{"formula": "CrVO4-type InPO4", "sg": "Cmcm", "case": "O and P on each other's sites, charge: 0", "xc": "r2SCAN meta-GGA", "remark": "ends as another defect, in which an exchanged atom lies far from the site that it was given", "site-exchange energy for two neighboring atoms [eV]": 12.22}
{"formula": "magnesium tin oxide (MgSnO3)", "sg": "R3c, #161", "case": "paired Mg-on-Sn and Sn-on-Mg antisites, charge: 0", "xc": "r2SCAN meta-GGA", "site-exchange energy for two neighboring atoms [eV]": 0.81}
{"formula": "orthorhombic Sc2W3O12", "case": "paired Sc-on-W and W-on-Sc antisites, charge: 0", "xc": "r2SCAN meta-GGA", "site-exchange energy for two neighboring atoms [eV]": 4.50}
{"formula": "ordered In0.5Ga1.5O3", "sg": "P-1, #2", "case": "paired Ga-on-In and In-on-Ga antisites, charge: 0", "xc": "r2SCAN meta-GGA", "site-exchange energy for two neighboring atoms [eV]": 0.05}
{"formula": "bismuth tungsten oxide (Bi2WO6)", "sg": "Aea2, #41", "case": "paired Bi-on-W and W-on-Bi antisites, charge: 0", "xc": "r2SCAN meta-GGA", "site-exchange energy for two neighboring atoms [eV]": 1.86}
{"formula": "CaPtAl intermetallic", "sg": "Pnma, #62", "case": "paired Al-on-Ca and Ca-on-Al antisites, charge: 0", "xc": "r2SCAN meta-GGA", "site-exchange energy for two neighboring atoms [eV]": 1.58}
{"formula": "B1 PbSe", "case": "paired Pb-on-Se and Se-on-Pb antisites, charge: 0", "xc": "r2SCAN+rVV10", "site-exchange energy for two neighboring atoms [eV]": 3.96}
{"formula": "In2Te5(I)", "case": "paired In-on-Te and Te-on-In antisites, charge: 0", "xc": "r2SCAN+rVV10", "site-exchange energy for two neighboring atoms [eV]": 1.53}
{"formula": "ζ-Fe2N-type W2C", "case": "paired C-on-W and W-on-C antisites, charge: 0", "xc": "r2SCAN meta-GGA", "remark": "ends as another defect, in which an exchanged atom lies far from the site that it was given", "site-exchange energy for two neighboring atoms [eV]": 10.26}
{"formula": "rock salt MgSe", "case": "paired Mg-on-Se and Se-on-Mg antisites, charge: 0", "xc": "r2SCAN meta-GGA", "remark": "ends as another defect, in which an exchanged atom lies far from the site that it was given", "site-exchange energy for two neighboring atoms [eV]": 8.55}
{"formula": "CaZn2Si2", "sg": "I4/mmm", "case": "Si and Zn on each other's sites, charge: 0", "xc": "r2SCAN meta-GGA", "site-exchange energy for two neighboring atoms [eV]": 0.77}
{"formula": "ordered Hg0.8Zn0.2Te", "sg": "R3m, #160", "case": "paired Hg-on-Zn and Zn-on-Hg antisites, charge: 0", "xc": "r2SCAN+rVV10", "site-exchange energy for two neighboring atoms [eV]": -0.21}
{"formula": "TiO(SO4)", "sg": "C2/c, #15", "case": "paired O-on-S and S-on-O antisites, charge: 0", "xc": "r2SCAN meta-GGA", "remark": "ends as another defect, in which an exchanged atom lies far from the site that it was given", "site-exchange energy for two neighboring atoms [eV]": 8.62}
{"formula": "calcium bismuth oxide (Ca2Bi2O5)", "sg": "P2_1/c, #14", "case": "paired Bi-on-Ca and Ca-on-Bi antisites, charge: 0", "xc": "r2SCAN meta-GGA", "site-exchange energy for two neighboring atoms [eV]": 0.59}
{"formula": "Ta3S2", "sg": "Aem2", "case": "S and Ta on each other's sites, charge: 0", "xc": "r2SCAN meta-GGA", "site-exchange energy for two neighboring atoms [eV]": 4.83}
{"formula": "gadolinium molybdenum oxide (Gd2Mo2O7)", "sg": "I4_1/a, #88", "case": "paired Gd-on-Mo and Mo-on-Gd antisites, charge: 0", "xc": "r2SCAN+U", "site-exchange energy for two neighboring atoms [eV]": 2.48}
{"formula": "YRh4B4", "sg": "P42/nmc", "case": "B and Rh on each other's sites, charge: 0", "xc": "r2SCAN meta-GGA", "site-exchange energy for two neighboring atoms [eV]": 2.15}
{"formula": "hexagonal La2O2S", "case": "paired O-on-S and S-on-O antisites, charge: 0", "xc": "r2SCAN meta-GGA", "site-exchange energy for two neighboring atoms [eV]": 2.93}
{"formula": "mercury zinc sulfide (Hg2ZnS3)", "sg": "P3m1, #156", "case": "paired Hg-on-Zn and Zn-on-Hg antisites, charge: 0", "xc": "r2SCAN meta-GGA", "site-exchange energy for two neighboring atoms [eV]": -0.36}
{"formula": "Gd3Ga5O12 garnet", "case": "paired Ga-on-Gd and Gd-on-Ga antisites, charge: 0", "xc": "r2SCAN meta-GGA", "site-exchange energy for two neighboring atoms [eV]": 2.94}
{"formula": "ferroelectric KH2PO4", "case": "paired H-on-O and O-on-H antisites, charge: 0", "xc": "r2SCAN meta-GGA", "remark": "ends as another defect, in which an exchanged atom lies far from the site that it was given", "site-exchange energy for two neighboring atoms [eV]": 5.70}
{"formula": "strontium manganese nitride (Sr3MnN3)", "sg": "P6_3/m, #176", "case": "paired Mn-on-Sr and Sr-on-Mn antisites, charge: 0", "xc": "r2SCAN meta-GGA", "remark": "ends as another defect, in which an exchanged atom lies far from the site that it was given", "site-exchange energy for two neighboring atoms [eV]": 4.48}
{"formula": "ordered CoGa0.75Al0.25", "sg": "P4/mmm, #123", "case": "paired Al-on-Ga and Ga-on-Al antisites, charge: 0", "xc": "r2SCAN meta-GGA", "site-exchange energy for two neighboring atoms [eV]": -0.01}
{"formula": "Sr2GeO4", "sg": "Pna2_1, #33", "case": "paired Ge-on-Sr and Sr-on-Ge antisites, charge: 0", "xc": "r2SCAN meta-GGA", "site-exchange energy for two neighboring atoms [eV]": 5.86}